We ran GGA-PBEsol on an Ag substitutional on Pt in RuIrPtNiAl₄ (Pmmm, #47) (1/4 substitution) and found that its density of states within about 0.4 eV of the Fermi energy is 0.354 states/eV per atom.
We ran r²SCAN on Pb substituting for Al in Hf2CuAl3 (R-3m) (1 in 12) and found that its density of states within about 0.4 eV of the Fermi energy is 0.576 states/eV per atom.
We ran GGA-PBEsol on neutral O at an interstitial site in HfTiTe₄ (P3̄m1, #164) (simulation box of 24 atoms) and found that its density of states within about 0.4 eV of the Fermi energy is 0.366 states/eV per atom.
We ran GGA-PBEsol on a neutral Nb-on-Ni antisite in NbNiSi (F-43m) (24-atom cell) (remark: doubtful) and found that its density of states within about 0.4 eV of the Fermi energy is 0.533 states/eV per atom.
We ran r²SCAN on VTaNbC₃ (P3m1, #156) and found that its density of states within about 0.4 eV of the Fermi energy is 0.420 states/eV per atom.
When an In substitutional on Sn in AgCu₂Sn (P6̄m2, #187) (1/8 substitution) is calculated with DFT-LDA, the density of states within about 0.4 eV of the Fermi energy is 0.401 states/eV per atom.
When a Ga substitutional on Al (site 5 of 5) in WMoAl₁₀ (P312, #149) (1/30 substitution) is calculated with GGA-PBE, the density of states within about 0.4 eV of the Fermi energy is 0.198 states/eV per atom.
We ran r²SCAN on an As substitutional on Ge (site 4 of 7) in SnGe₇Si₂ (Cm, #8) (1/21 substitution) and found that its density of states within about 0.4 eV of the Fermi energy is 0.141 states/eV per atom.
We ran r²SCAN on a neutral Ga vacancy defect in fluorite-type PtGa₂ (Fm3̄m, #225) (simulation box of 24 atoms) (remark: doubtful) and found that its density of states within about 0.4 eV of the Fermi energy is 0.355 states/eV per atom.
We ran r²SCAN on NbMoN₂ (P3m1, #156) and found that its density of states within about 0.4 eV of the Fermi energy is 0.319 states/eV per atom.
When a neutral Ag vacancy in Nb3Ag (P2/m) (32-atom cell) is calculated with GGA-PBEsol, the density of states within about 0.4 eV of the Fermi energy is 0.877 states/eV per atom.
We ran GGA-PBE on a neutral H interstitial in Ir3SnO8 (P2/m) (24-atom cell) and found that its density of states within about 0.4 eV of the Fermi energy is 0.363 states/eV per atom.